DFT results

formula; system; functional; remark; ΔE_seg for the most stable segregation site, bulk Al substitutional reference (negative = attractive) [eV]
Ti at the Σ3 (111)[1-10] symmetric tilt grain boundary in fcc Al; one solute atom per 0.83 nm²; r2SCAN; "this method missed its lab check; may depend on the cell's size"; 0.00